In vacancy near the In-terminated InP(001)/Al2O3 interface, 6.5 Å into the InP from interface 1, the upper cation-terminated (001) face of InP against Al2O3, at a site bonded to 4 P by TASK (remark: one site in one model; the defect moves or rebonds away from this site; not converged with the cell's size; the same calculation in HSE06 missed its lab check) -> transition level above valence band of InP (+1/-3) 0.98 eV